First-principles data

harmonic transition-state theory on rev-vdW-DF2 run on the reaction CH3NC(CH3)NCH* → CH3NC(CH3)N* + CH* on Al-terminated RuAl(100) (remark: this method missed its lab check on barriers; the program warned about an electronic state) finished: log10 of the backward rate constant in s⁻¹ (300 °C, per site at unit coverages) = 1.5
r2SCAN run on underdense amorphous InGaZnO4 of density 4.75 g/cm³, O atom (bonded to 2 In and 1 Ga; 3.33 Å from the defect) at an O vacancy (charge +2; the missing O was bonded to 1 In, 1 Ga and 1 Zn; nearest metals In at 2.4 Å, Zn at 2.5 Å, Ga at 3.0 Å, Ga at 3.4 Å and Zn at 3.8 Å) (remark: not checked against measurements; a learned potential made the glass; includes a lasting rearrangement of the glass; without the cell's charged background, about 0.2 eV higher per unit of positive charge; with the core hole its sign may differ) finished: initial-state O 1s binding-energy shift (relative to its element's mean in the defect-free film) = 0.26 eV, initial-state O 1s binding-energy shift (relative to the same atom without the defect) = 0.42 eV
DD-RSH-CAM run on wurtzite GaN, Cu_{Ga} (remark: less sure for a partly filled d or f shell; this method missed its lab check) finished: transition level above valence band (+1/0) = 0.33 eV, transition level below conduction band (+1/0) = 3.31 eV, transition level above valence band (0/-1) = 1.13 eV, transition level below conduction band (0/-1) = 2.51 eV
PBE0-D3(BJ) run on gas-phase reaction InH2(NiPr2) → InH2(NHiPr) + propene (remark: not checked against measurements) finished: reaction enthalpy at 298 K = 72.6 kJ/mol, reaction entropy at 298 K and 1 bar = 191 J/(mol K)